Simulation summary

Within r2SCAN molecular dynamics, the recoil ejection of ZrBr2 from the surface of initially bare monoclinic ZrO2(-111), then modified (O replaced by 2 Br: 5.3 per nm²) (kick along the outward normal to the group ZrBr2 as a whole, which has 2 Zr-O and 2 Zr-Br bonds to the surface and whose Zr lies 1.93 Å below the highest atom, 1.33 nm² cell at 0 K, one trajectory after a recoil of 12.04 eV, the departing fragment being the kicked atoms with any ligands that hung on them, less any that have broken away) (remark: may be off, as the trajectory didn't conserve energy well) is found to have a maximum force holding the departing fragment back of 5.56 eV/Å and a rise of the departing fragment at the greatest force of 2.37 Å.
The recoil ejection of Hf from the surface of hydroxylated monoclinic HfO2(001), with 7.6 bridging OH per nm², then modified (OH replaced by F: 0.9 per nm²) (kick along the outward normal to the Hf atom, which has 5 Hf-O and 1 Hf-F bonds to the surface and lies 1.75 Å below the highest atom, 1.06 nm² cell at 0 K, one trajectory after a recoil of 17.22 eV, the departing fragment being the kicked atoms with any ligands that hung on them, less any that have broken away) was studied in r2SCAN molecular dynamics (remark: may be off, as the trajectory didn't conserve energy well), where its maximum force holding the departing fragment back equals 7.14 eV/Å and its rise of the departing fragment at the greatest force equals 0.56 Å.